Simulation summary

| crystal | space group | case | functional | remark | axial ⁹¹Zr hyperfine coupling b (A∥ = a + 2b) [MHz] |
|---|---|---|---|---|---|
| monoclinic ZrO2 | P21/c | C on O's site next to Ga on Zr's site, charge 0, spin 1/2, on the O site with 3 Zr at a mean 2.09 Å, about C1 symmetry, nucleus: Zr with 7 O at 2.05 to 2.30 Å and 1 C at 2.76 Å, 2.76 Å from the atom with the most spin | PBEsol on HSE06 geometries | this charge is never the stable one; the isotropic part lacks core polarization | -2.84 |
| HfZrO<sub>4</sub> | Pc | interstitial hydrogen complexed with a gallium-on-hafnium substitution (H<sub>i</sub>–Ga<sub>Hf</sub>), polar orthorhombic phase, Hf and Zr in alternate (001) planes, charge -1, spin 1/2, about C1 symmetry, nucleus: Zr with 7 O at 2.03 to 2.28 Å, 3.28 Å from the atom with the most spin | DD-PBE0 on HSE06 geometries | this charge is never the stable one; the isotropic part lacks core polarization | -0.48 |